{"formula": "HgGa4As4S", "sg": "R3m", "case": "interstitial Ga", "xc": "a hydrogen-like model (on r2SCAN's band mass)", "remark": "a hydrogen-like estimate", "donor ionisation energy E_C − E_D calculated with DD-RSH-CAM [eV]": 0.00}
{"formula": "CsBSe3", "sg": "P21/c", "xc": "a fit to the RPA's screening (on r2SCAN's bands)", "range-separation parameter [Å⁻¹]": 1.17}
{"formula": "Ag2BeSnS4", "sg": "I-42m, #121", "xc": "DFT-r2SCAN", "volume per atom [Å3/atom]": 21.1}
{"formula": "Mg2O(OH)2", "sg": "P-3m1", "xc": "r2SCAN+rVV10", "crystallographic density D_x [g/cm³]": 2.79, "energy above the lowest-energy combination of other phases [meV atom⁻¹]": 24, "cohesive energy per atom [eV atom⁻¹]": 4.61}
{"formula": "Sr8Cr7O28(SO4)", "sg": "P1", "case": "(-111) surface, no spin", "xc": "DFT-r2SCAN", "surface energy per unit area [J m⁻²]": 0.37}
{"formula": "Y2Zr3Si4", "sg": "P21/c, #14", "xc": "r2SCAN+rVV10", "E_form [eV atom⁻¹]": -0.96}
{"formula": "AgSn3Te4", "sg": "R-3m, #166", "case": "elements: metals", "xc": "r2SCAN+rVV10", "minimum swap energy ΔE_swap over pairs of unlike atoms [eV]": 0.07}
{"formula": "K3NbTe4 (100)", "sg": "I-43m, #217", "xc": "r2SCAN+rVV10", "E_vac − E_VBM [eV]": 5.28}
{"formula": "Hg4Cd6SnSe12", "sg": "P-42m, #111", "xc": "r2SCAN+rVV10", "crystallographic density D_x [g/cm³]": 6.40, "energy above the lowest-energy combination of other phases [meV atom⁻¹]": 16, "cohesive energy per atom [eV atom⁻¹]": 2.55}
{"formula": "TiTe7Se8O32", "sg": "P1, #1", "xc": "DD-r2SCANH with spin-orbit coupling", "theoretical energy band gap [eV]": 4.93}
{"formula": "K7Ca8Bi8MgCl48", "sg": "P1", "xc": "HSEsol", "remark": "the magnetic order is undecided", "largest atomic magnetic moment [μB]": 0.29, "magnetisation μ_0M [T]": 0.01}
{"formula": "Ta4GaB", "sg": "P4/nbm, #125", "xc": "DFT-r2SCAN", "volume per atom [Å3/atom]": 15.2}